compound, symmetry, functional, remark, relative energy E_rel (reference: P4̄3m structure) [meV/atom]
BeZn₃S₄, R3m, ωB97X, doubtful: it includes the strain energy of another functional's geometry, -275.2